Computed values

RbS2Y (space group P63/mmc, No. 194), biaxial ε∥ = +1.5%, (10-10) plane; GGA-PBEsol; lowest optical phonon frequency at Γ (imaginary shown as negative): 44.05 1/cm
LaNiPtZn (space group R3m, No. 160); PET-OMat-S (machine-learned potential); average volume per atom: 19.8 A^3/atom
Al3AsBP3 (space group Pmm2, No. 25); mBEEF; E_f: -0.49 eV per atom
In6GaP4As3 (space group R3m); PET-OMat-S (machine-learned potential); average volume per atom: 27.0 A^3/atom
Co4Sb4TeSe3 (space group R3); MS2; hole effective mass (harmonic mean over directions): 0.316 m_0
AuAg3 (space group I4/mmm); HSE (remark: without LO-TO splitting); top zone-centre optical mode: 154 1/cm
In8PbSn (space group C2/m, No. 12); r²SCAN; average distance from Pb to its 12 nearest neighbors: 3.436 Å
CdTi5 (space group P2/m, No. 10); PET-OMat-S (machine-learned potential); highest zone-center phonon frequency of the computed cell: 241.7 1/cm